DFT results

crystal; space group; system; functional; remark; result
RhPS; P213; -; SCAN; doubtful: it includes the strain energy of another functional's geometry; formation energy from the elements -0.87 eV per atom
ScFr3F6; I4/m; -; PET-MAD-S 1.6 (machine-learned potential); -; cell volume per atom 24.2 Å3/atom
Mo4GeSn3; P-6m2; -; DFT-PBEsol; -; θ_D from elastic constants 364.6 K
Sn2PtSrSi; I4mm; -; PET-OMat-S (machine-learned potential); -; cell volume per atom 23.9 Å3/atom
Zn7S5SeTe; R3m; -; DFT-PBEsol; -; cell volume per atom 17.1 Å3/atom
Cr2MnSe4; P-1; (001) biaxial strain, ε = -1%; HISS; doubtful; cell volume per atom 20.5 Å3/atom
RhVZr2; P4/mmm; -; DFT-PBEsol; -; lowest zone-center optical phonon frequency (negative if imaginary) 119.8 1/cm
MoTa4; R-3m; -; DFT-HSE06; -; calculated bandgap energy 0.00 eV
HgSn2Pb2Te5; Cm; -; r²SCANh; -; calculated bandgap energy 0.68 eV
In3Zr2Mg; P4/mmm; -; DFT-PBEsol; -; cell volume per atom 21.5 Å3/atom
AuAgCl4; C2/c; (001) biaxial strain, ε = +2%; rVV10; without LO-TO splitting; maximum zone-center phonon frequency (no LO-TO splitting) 319 1/cm
Ti2GeC; R3m; -; DFT-r2SCAN; -; lowest zone-center optical phonon frequency (negative if imaginary) 119.7 1/cm
NaLiHgSiSe4; I-4; -; rMS-RPBEl; -; hole effective mass (harmonic mean over directions) 1.346 mₑ
PbYO2Cl; I4mm; -; DFT-PBEsol; -; calculated bandgap energy 2.92 eV
HfTa2Pt2S10; C2/m; -; rVV10; -; B_0 45 GPa
BiAlNaH; P63mc; -; DFT-PBEsol; -; θ_D from elastic constants 215.4 K